Computed values

PBEsol on rescaled r2SCAN geometries predicts that the substitutional Cu-Cl pair (both on Mo sites) in cubic molybdenum [Im-3m] (108-atom host supercell) (remark: the same calculation in r2SCAN missed its lab check on indium's pairs in Cu and Ag) has an E_b of the most stable configuration found (E_b > 0 for attraction) of 0.394 eV.
DD-r2SCAN predicts that Al on C's site next to S on C's site in C [Fd-3m] (in its lowest form at each charge) has a V_rel (q = +1, E_F = VBM) of 16.6 Å3, a relaxation volume ΔV_rel of the +1 charge state, Fermi energy at the conduction band edge of 17.5 Å3, a change in formation energy per unit tensile biaxial strain in the (001) plane for charge state +1 with the Fermi level at the valence band maximum of -868 meV/%, a strain sensitivity of the defect formation energy under [110] uniaxial tensile stress, signed minimum over orientations (q = +1, Fermi level at VBM) of -503 meV/% and a max ∂E_form/∂ε for [110] uniaxial stress, tension positive, maximum taken over orientations, charge state q = +1, ε_F = VBM of -357 meV/%.
r²SCAN gives an O atom (bonded to 3 Ga at 1.83 to 2.02 Å) in amorphous form of Ga₂O₃ (non-defective cell, melt-quench realization 5) (remark: such values missed their lab check; a learned potential made the glass) a ¹⁷O C_Q of 5.24 MHz and an asymmetry parameter of the nuclear quadrupole interaction of 0.55.
HSE06 on r2SCAN geometries predicts that InSb (F-43m) with Mg on 6.25% of the In sites (9.0×10²⁰ cm⁻³) (periodic array of neutral dopants, at the undoped r2SCAN+rVV10 lattice, no spin-orbit coupling) (remark: not checked against measurements) has a no. of itinerant holes per dopant atom of 1 and a calculated undoped host band gap of 0.315 eV.
HISS predicts that an O dangling bond (backed by three Hf) with F in place of the O near the interface of amorphous HfO2 on monolayer WS2 (depth in a-HfO₂ = 1.9 Å, relative to interface 1) (remark: one site in one model; not checked against measurements) has a passivation reaction energy (negative if exothermic) exchanging atoms with F2 molecules and O2 molecules (Fermi level at mid-gap of monolayer WS2) of -2.03 eV.
optB88-vdW//rev-vdW-DF2 gives the reaction Mo(PF3)6(g) + 4 Si2Cl6(g) → MoSi2(s) + 6 SiCl4(g) + 6 PF3(g) (remark: this method missed its lab check, putting depositions too far uphill) an electronic contribution to the reaction energy of 1.88 eV, a Gibbs free energy change at 200 °C for gaseous reactants and products each at 1 bar of -3.59 eV, a Gibbs free energy change at 300 °C for gaseous reactants and products each at 1 bar of -4.61 eV and a Gibbs free energy change at 400 °C for gaseous reactants and products each at 1 bar of -5.60 eV.
PBEsol on HSE06 geometries gives Zr-site Ge complexed with Zr-site Nb in monoclinic zirconia (charge 0, spin 1/2, about C1 symmetry, nucleus: O with 3 Zr at 2.10 to 2.22 Å, 2.42 Å from the atom with the most spin) (remark: this charge is never the stable one) a Fermi contact hyperfine coupling a_iso of ¹⁷O of -31.2 MHz, a ¹⁷O anisotropic hfi parameter (A∥ − a)/2 of -8.43 MHz, a quadrupolar coupling constant χ of oxygen-17 of -1.10 MHz and a Voronoi spin population of the atom of 0.066 electrons.
PBEsol gives S in an interstitial position in wurtzite beryllium oxide (at the lowest point of the migration energy curve) (remark: a rival form or path lies close; not checked against measurements) a lowest diagonal component of the elastic dipole tensor in its principal axes, for charge state +2 and a Fermi level at the valence band edge (positive if it swells the crystal) of 21.9 eV, a middle eigenvalue of the elastic dipole tensor, charge state +2, E_F at the valence band maximum (positive for lattice expansion) of 23.1 eV and a P_max(q = +2, E_F = E_VBM), largest eigenvalue of the elastic dipole tensor (positive = expansion) of 36.5 eV.
r²SCAN predicts that an In atom (with a share of the trapped electrons; neighbours O at 2.14, 2.18, 2.30 and 2.32 Å; nearest metal Ga at 2.61 Å; 1.52 Å from the defect) at an O vacancy with one H 2.6 Å away (charge -1; as H on metal; the missing O was bonded to 1 In, 1 Ga and 1 Zn; the metals nearest to the vacant site are In at 1.5 Å, Ga at 1.6 Å, Ga at 2.6 Å, Ga at 3.5 Å and Ga at 3.6 Å) in amorphous form of InGaZnO₄ (remark: such values missed their lab check, which had only other elements; a learned potential made the glass; the structure isn't a minimum in HSE06; metals trap two of the electrons, and in HSE06 such forms are almost never as stable as charge +1) has a ¹¹⁵In NMR quadrupolar coupling parameter C_Q of -272 MHz and an asymmetry parameter of the nuclear quadrupole interaction of 0.55.
r²SCAN predicts that a Ge-site vacancy complexed with H in an interstitial position in α-quartz germanium dioxide [P3₁21] (charge -1, C1 symmetry, local vibrational mode: the 5th highest of 5, mostly of atoms other than the defect's H and O, in a phonon gap) (remark: its lab check passed, but had no case like this) has an isotopic shift in harmonic frequency when the defect's ¹⁶O is replaced by ¹⁸O of -0.7 cm⁻¹.
LDA gives vacancy-containing BaZrO₃ perovskite (1 Ba-site and 1 O-site vacancy in 8 formula units) (most favourable arrangement found, vanishing stress tensor, Amm2, pseudocubic setting with a ≤ b ≤ c) (remark: not checked against measurements; includes local shifts around the defects) a mean polar off-centring of zirconium along the a axis of 0.027 Å, a mean Zr polar displacement along the b axis of 0.027 Å, a polar displacement parallel to c averaged over zirconium sites of 0.000 Å and a point-charge polarization with formal ionic charges of 6.3 μC/cm².
RPBE//rev-vdW-DF2 predicts that the reaction Ru(CH2CHCHCH2)(PhEt)* + O* → Ru(CH2CHCHCH2)* + cyclo[C(CH2CH3)(O)CHCHCHCHCH]* on Ru(0001) (PhEt: ethylbenzene) (remark: a bond is so stretched that an adsorbate may be little more than its pieces; the saddle is only one stage's, and another may be higher; a lower path, on which other bonds change too, may exist; the barrier may be far too high, as the path may not begin at the reactant's lowest pose; the path may not begin at the reactant's pose; DFT didn't follow the whole path) has a reaction barrier referenced to the separately adsorbed reactants of 1.96 eV.
HISS predicts that O-site C in ordered Hf₀.₅Zr₀.₅O₂ [Pc] (2Hf+2Zr-coordinated O site (mean 2.19 Å), net spin polarization 1 μB in the +5 charge state and 0 μB in the +4 charge state) (remark: it has rearranged away from the named sites; one charge is never the lowest (negative U); an unsure charge correction; a lower structure may be missing; the host also self-traps holes; such barriers missed their lab check, and real ones can be far lower) has an E_b,p (classical, CC diagram, q = +4 before capture) of 0.07 eV and a hole capture barrier from Marcus theory (initial charge state +4) of 0.06 eV.
LDA gives wurtzite AlN co-doped with 12.5% Mg and 12.5% Hf on the cation sublattice, with the dopants forming complete columns along the c axis (Al₃₆Mg₆Hf₆N₄₈ cell at zero stress, uniform ferroelectric switching through the h-BN-like structure) (remark: the same calculation in r2SCAN+rVV10 missed its lab check; real films switch at far lower fields) a forward-switching intrinsic E_c, from the steepest gradient of the energy–polarization path of 17.7 MV/cm and an intrinsic E_c from the steepest slope of the path (backward) of 17.0 MV/cm.
PW6B95-D3(BJ) on a saddle from the learned potential OrbMol-v2 predicts that the gas-phase ligand exchange Mo(CH2CHCH2)4 + AlH3 → MoH(CH2CHCH2)3 + AlH2(CH2CHCH2) (remark: not checked against measurements; DFT didn't confirm this saddle) has a ΔE_el(separated reactants → TS) for step 2 of 2 on the singlet potential energy surface of -48.7 kJ mol⁻¹.
LAK on r2SCAN geometries gives an O atom (bonded to 1 In, 1 Ga and 1 Zn; to 1 In, 1 Ga and 2 Zn without the defect; 2.80 Å from the defect) at an O vacancy (charge +2; the missing O was bonded to 2 In, 1 Ga and 1 Zn; nearest metals Ga at 2.1 Å, Zn at 2.4 Å, In at 2.4 Å, In at 2.7 Å and Ga at 3.0 Å) in a-In–Ga–Zn–O with cation ratio In:Ga:Zn = 2:1:2 (remark: such values missed their lab check; a learned potential made the glass; includes a lasting rearrangement of the glass) a ¹⁷O C_Q of 3.60 MHz.